DFT results

Within PBE, ordered Hf0.4Zr0.6N in R-3m ((0001) in-plane biaxial strain of +1.5%) is found to have a density of states within about 0.2 eV of the Fermi level of 0.336 states/eV per atom, an energy relative to the unstrained cell of 6.889 meV/atom and a mean in-plane stress, positive in tension of 6.316 GPa.
AsIn2N in P-4m2 ((001) plane strained biaxially by -3%, remaining dimensions unchanged) was studied in PBE+D3(BJ) (remark: doubtful), where its density of states within about 0.2 eV of the Fermi level equals 0.154 states/eV per atom.
CTa in F-43m was studied in RPBE, where its density of states within about 0.2 eV of the Fermi level equals 0.366 states/eV per atom, its mean Fermi velocity equals 6.828 10⁵ m/s, its shear modulus (Hill average) equals 79.58 GPa, its Young's modulus (Hill average) equals 212.6 GPa and its energy relative to the rocksalt structure equals 504.5 meV/atom. In experiments on CTa (B1, Fm-3m), the shear modulus is 220 GPa (300 K). In experiments on CTa (Fm-3m), the Young's modulus is 550 GPa.
Within PBE+D3(BJ), CuBi2 in I4/mmm is found to have a density of states within about 0.2 eV of the Fermi level of 0.530 states/eV per atom and a mean Fermi velocity of 8.767 10⁵ m/s.
Within r²SCAN, ZrVN2 in P4/mmm (on the lattice of ZrNbN2) is found to have a density of states within about 0.2 eV of the Fermi level of 0.427 states/eV per atom.
Within PBE, AsGaInN in R3m is found to have a density of states within about 0.2 eV of the Fermi level of 0.136 states/eV per atom.
Ge2NaZn2 in I4/mmm was studied in r²SCAN, where its density of states within about 0.2 eV of the Fermi level equals 0.186 states/eV per atom.
Within r2SCAN+rVV10, HfNb2CN2 in P3m1 is found to have a density of states within about 0.2 eV of the Fermi level of 0.415 states/eV per atom.
Within PBE, CNbTa in P2/m ((001) in-plane biaxial strain of -1%) is found to have a density of states within about 0.2 eV of the Fermi level of 0.327 states/eV per atom.
AuCa2O4Sc in P4/mmm was studied in PBE, where its density of states within about 0.2 eV of the Fermi level equals 0.275 states/eV per atom.
ordered Co2Hf0.5Zr0.5Si2 in Cmmm (uniaxial strain ε = -3% along [010]) was studied in PBE, where its density of states within about 0.2 eV of the Fermi level equals 0.616 states/eV per atom, its energy relative to the unstrained cell equals 9.936 meV/atom and its uniaxial stress, positive in tension equals -7.366 GPa.
Within LAK, AuMn4Zn3 in P4/mmm (uniaxial strain ε = +1% along [100]) is found to have a density of states within about 0.2 eV of the Fermi level of 0.402 states/eV per atom, a spin polarisation near the Fermi level of -30.61 % and a largest spin moment on one atom of 4.034 μB.
Rh in Fm-3m (at 6 GPa) was studied in LDA, where its density of states within about 0.2 eV of the Fermi level equals 1.183 states/eV per atom and its mean Fermi velocity equals 6.573 10⁵ m/s.
TiHfCN in R3m (+2.4% uniaxial strain along [1-100]) was studied in PBEsol, where its density of states within about 0.2 eV of the Fermi level equals 0.308 states/eV per atom and its mean Fermi velocity equals 6.379 10⁵ m/s.
CaAgGaSb2 in P3m1 (-2% biaxial strain in the (0001) plane) was studied in PBEsol, where its density of states within about 0.2 eV of the Fermi level equals 0.285 states/eV per atom, its energy relative to the unstrained cell equals 5.751 meV/atom and its mean in-plane stress, positive in tension equals -1.720 GPa.
HPZn2 in P-6m2 (external pressure of 6 GPa) was studied in PBEsol, where its density of states within about 0.2 eV of the Fermi level equals 0.074 states/eV per atom.